Calculated properties

| formula | system | theory | remark | result |
|---|---|---|---|---|
| amorphous indium gallium zinc oxide with an atomic ratio of In:Ga:Zn = 1:1:4 | Zn atom (bonded to 4 O; 3.97 Å from the defect) at an O vacancy (charge 0; the missing O was bonded to 1 In, 1 Ga and 2 Zn; nearest metals Ga at 1.6 Å, Zn at 1.7 Å, In at 2.4 Å, Zn at 2.6 Å and Zn at 3.3 Å) | r²SCAN | not checked against measurements; a learned potential made the glass; with the core hole its sign may differ | Zn 1s BE shift (initial state only) vs. mean Zn BE of the defect-free film -0.15 eV; initial-state ΔBE(Zn 1s) vs. the same atom without the defect 0.09 eV |
| the aqueous cleavage of the Si-N bond of SiH-NH at a corner of the cage Si4(NH)6, whose other corners bear H (a cluster model of silicon nitride) by HF | 3 further explicit waters, etchant at 1 mol/L, associative path | PBE0-D3(BJ)/SMD//B3LYP-D4 | this method missed its lab check; ωB97M-V's Si-N barriers are far below those from measured etch rates | effective activation Gibbs energy at 25 °C (maximum rise above the lowest preceding minimum, reactants included) 21.7 kJ mol⁻¹; log10 of the reaction rate per bond in 1/s from the Eyring equation at 25 °C with 1 M etchant 9.0 |
| incorporated water (one molecule, as H2O or two hydroxyls) in amorphous In-Ga-Zn-O with [In]:[Ga]:[Zn] = 2:3:1 | at a site beside a void where it rests at charge 0 as two hydroxyls, with O bonded to Ga at 2.08 Å, In at 2.20 Å, In at 2.36 Å, and O bonded to In at 2.11 Å, In at 2.22 Å, Fermi level at the conduction band minimum, against water vapour | HISS | a learned potential made the glass; not checked against measurements, and a related check on crystals missed; without dispersion; one site in one model | formation energy of the defect in the 0 charge state -0.77 eV |
| uncovered (111) face of iridium | Si atom (in SiH; bonded to H, and to 3 Ir of the surface) of the adsorbed product of the step SiH2Cl* → SiH2* + Cl* (earlier: SiH2Cl2 dissociates at its bond to Cl), adsorbed at a surface density of 0.98 × 10¹⁴ per cm² | PBEsol ΔSCF on r2SCAN+rVV10 geometries | its lab check passed, but had no case like this; one H had left the Si atom beforehand, which the equation doesn't show; the product may have lower forms | Si 2p3/2 binding energy (referenced to the Fermi level, calibrated to one measured line) 99.63 eV |
| gaseous TeCl4⁺ | doublet, cation of: tellurium tetrachloride | ωB97X-D3(BJ) | - | center-to-ligand d_min(Te–Cl) 2.233 Å; center-to-ligand d_max(Te–Cl) 2.342 Å; minimum bond angle θ(Cl–Te–Cl) 98 °; widest angle at tellurium between two Te–Cl bonds 154 ° |
| bare Cu(111) versus amorphous SiO2 with 4.1 OH per nm² | initial uptake of MoCl5 after the inhibitor 3-hexyne (100 Pa; a full layer wherever it stays), precursor at 10 Pa | transition-state theory on rev-vdW-DF2//r2SCAN+rVV10 (no better than guessing on published processes) | this method missed its lab check on sticking probabilities; first steps on ideal surfaces, not a film's selectivity; one patch of a glass that a learned potential made; the slab has a lower form; this approach missed its lab check on selectivity; uptake on Cu(111) is rough; uptake on SiO2 may be too low | log10 of the relative uptake rate on Cu(111) versus SiO2 at 400 °C 2.5; log10 of the relative uptake rate on Cu(111) versus SiO2 at 550 °C 1.9 |
| (010) slab in vacuum with 5 cation layers cleaved from bulk θ-Al2O3 (space group C2/m) | bare slab, Miller indices for a 11.8 × 2.9 × 5.6 Å cell | r2SCAN+rVV10 | not checked against measurements; it may have no barrier to the lower form; only metastable | average nearest-neighbour bond length in cation plane 1 starting from the higher-vacuum-level face 1.745 Å; average nearest-neighbour bond length in cation plane 2 starting from the higher-vacuum-level face 1.801 Å; average nearest-neighbour bond length in cation plane 3 starting from the higher-vacuum-level face 1.853 Å; average nearest-neighbour bond length in cation plane 4 starting from the higher-vacuum-level face 1.848 Å; average nearest-neighbour bond length in cation plane 5 starting from the higher-vacuum-level face 1.743 Å |
| B/Ru(0001) | 1.7 boron atoms per square nanometre, energetically most favourable site | rev-vdW-DF2 | this method missed its lab check on pure metals | binding energy of B to the surface with respect to gaseous BH3 minus 3/2 H2 (negative when exothermic) -1.11 eV |
| N/Ti-terminated TiN(100) with adsorbed CH3CHCH2 | - | RPBE//rev-vdW-DF2 | the same calculation in rev-vdW-DF2 missed its lab check | E_ads (negative if bound) 0.24 eV; E_f (vs. CH4(g), H2(g)) 3.28 eV |
| layer of adsorbed CHC on aluminum-terminated Al3Ti (110) | A = 1.4 nm² | rev-vdW-DF2 | not checked against measurements; the surface itself rearranges; at best metastable in rev-vdW-DF2; may be far too high, as forms that rebuild the surface were set aside | mean formation energy per adsorbate at 12.9 per nm², against CH4(g) and H2(g) 3.53 eV |
| SiO2 glass with six Si atoms per OH group (represented by Si36O75H6) | reaction Si-OH + H2O → Si-OH + H2O of one molecule with one Si-OH bond, site-averaged over 3 representative bonds | r2SCAN+rVV10 | barely checked against measurements; the glass is a bond-switching model; probably about 0.2 eV too low, to judge by coupled cluster on molecules; at some sites it includes the molecule's move from another atom, where it may react more easily | reaction barrier measured from the molecule's most stable state beside the bond 1.27 eV |
| freestanding (101)-oriented tetragonal ZrO2 (P42/nmc) thin film with a thickness of 5 cation layers | indexed with a = 3.6 Å, b = 3.6 Å, c = 5.2 Å, O adatoms in a peroxo configuration, 4 per 45 Å² cell on each face | r2SCAN+rVV10 | not checked against measurements | interlayer spacing between cation layers 1 and 2 (numbered from the surface with the higher vacuum level) 3.063 Å; interlayer spacing between cation layers 2 and 3 (numbered from the surface with the higher vacuum level) 2.974 Å; interlayer spacing between cation layers 3 and 4 (numbered from the surface with the higher vacuum level) 3.002 Å; interlayer spacing between cation layers 4 and 5 (numbered from the surface with the higher vacuum level) 3.128 Å |
| amorphous indium gallium zinc oxide with an atomic ratio of In:Ga:Zn = 2:2:1 | O atom (bonded to 2 In and 1 Ga; 3.96 Å from the defect) at interstitial H (charge -1; as H on metal; nearest metals In at 1.8 Å, Ga at 2.7 Å, In at 2.9 Å, Ga at 3.3 Å and Ga at 3.7 Å) | LAK on r2SCAN geometries | such values missed their lab check; a learned potential made the glass; usually not the lowest form at this charge; includes a lasting rearrangement of the glass | electric quadrupole coupling constant C_Q of the O-17 nucleus 4.91 MHz |
| hydroxylated α-quartz SiO2(0001) with 9.7 geminal silanols per nm² | etch step (*O)2Si(OH)2 + SF4(g) → (*O)2SiF(OH) + SF3(OH)(g) (SF4 replacing OH), cell area 1.44 nm² | r2SCAN+rVV10 | - | d(Si–F) of the new bond in the product 1.58 Å |
| isolated neutral H–I atom pair | state: lowest found, energy reference: free atoms | scalar-relativistic CCSD(T) | not checked against measurements | interatomic potential at 0.25 Å 699.5 eV; interatomic potential at 0.3 Å 470.1 eV; interatomic potential at 0.35 Å 324.8 eV; interatomic potential at 0.4 Å 231.0 eV; interatomic potential at 0.45 Å 168.9 eV; interatomic potential at 0.5 Å 126.7 eV |
| bare (10-10) surface of AlN | ordered monolayer of the thiol C12H26S (R-SH → RS* + H*, R = dodecyl, H* on a surface anion), coverage 2.59 molecules nm⁻², 2 per surface cell | BEEF-vdW on rev-vdW-DF2 geometries | this kind of calculation missed its lab check; such changes were mostly too negative | ΔΦ (vacuum level shift, no band bending) -0.61 eV |
| polar orthorhombic (Pca21) HfO2 | clamped to the polar phase's (001) plane at -3% biaxial strain, in its own lowest orientation | GGA-PBEsol | not checked against measurements | shortest pseudocubic lattice parameter 4.867 Å; intermediate pseudo-cubic cell parameter 5.071 Å; max(a_pc, b_pc, c_pc) 5.282 Å |
| bare NiAl(110) | reaction Mo(CO)6 → Mo(CO)5* + CO*, 0.92 nm² cell, gas at 10 Pa | transition-state theory on r2SCAN+rVV10 | this method missed its lab check on sticking probabilities; the product can fall back, so it assumes a further step that takes 1 s | log10(r_net / s⁻¹) per site at 150 °C, competing reactions neglected 4.2; log10(r_net / s⁻¹) per site at 250 °C, competing reactions neglected 3.2; log10(r_net / s⁻¹) per site at 350 °C, competing reactions neglected 0.6; log10(r_net / s⁻¹) per site at 450 °C, competing reactions neglected -1.3 |
| CH3OH adsorbed on the (10-12) facet of TaSi2 with Si as the terminating layer | - | rev-vdW-DF2 | this method missed its lab check on binding energies | adsorption free energy in the harmonic approximation at 200 °C and 10 Pa 0.62 eV; adsorption free energy in the harmonic approximation at 300 °C and 10 Pa 0.86 eV; adsorption free energy in the harmonic approximation at 400 °C and 10 Pa 1.10 eV |
| silicon (Si) | Cu–Sn defect pair (Cu_i–Sn_Si), q = +1 | r²SCAN | such values missed their lab check; one k-point can split like atoms by about 0.3 eV; the frozen core may make Si's shifts 10 to 20% too large | mean initial-state Si 2p binding energy shift of 2 atoms at 2.1 Å from the defect centre, relative to the pristine crystal 0.43 eV; mean initial-state Si 2p binding energy shift of 4 atoms at 3.1 Å from the defect centre, relative to the pristine crystal 0.46 eV; mean initial-state Si 2p binding energy shift of 2 atoms at 3.4 Å from the defect centre, relative to the pristine crystal 0.55 eV; mean initial-state Si 2p binding energy shift of 2 atoms at 3.5 Å from the defect centre, relative to the pristine crystal 0.20 eV; initial-state Si 2p core-level binding energy shift relative to the pristine crystal for an atom 4.2 Å from the defect center 0.48 eV; mean initial-state Si 2p binding energy shift of 3 atoms at 4.9 Å from the defect centre, relative to the pristine crystal 0.21 eV |
| amorphous Si3N4 surface with 4.3 NH2 nm⁻² and 4.3 NH nm⁻² | tetrakis(dimethylamido)hafnium adsorbed on a full inhibitor layer of methanesulfonic acid (bound by MeSO3H + NH2* → CH3SO3* + NH3; 3.4 per nm²), less one molecule per cell,, lateral cell area 1.16 nm², under 10 Pa of gas | transition-state theory on r2SCAN+rVV10 | not checked against measurements; one patch of a glass that a learned potential made; the slab has a lower form; with estimated vibrations | lg θ_eq for molecular adsorption at 250 °C, with no reactions considered -11.7 |
| gas-phase reaction Ba(OH)2 → Ba(OH) + OH | - | CCSD(T)//PBE0-D3(BJ) | not checked against measurements | bond strength as the dissociation enthalpy at T = 298 K 435.2 kJ mol⁻¹ |
| amorphous InGaZnO4 (cooled at 270 K/ps) | Ga atom (bonded to 5 O at 1.86 to 2.18 Å), defect-free, quenched sample 7 | HSE06 on r2SCAN geometries | such values missed their lab check; a learned potential made the glass | NQCC C_Q for Ga-71 -16.7 MHz |
| gaseous InCl(NMe2)⁻ | singlet, anion of: chloro(dimethylamido)indium | ωB97X-D3(BJ) | - | ZPVE 2.203 eV |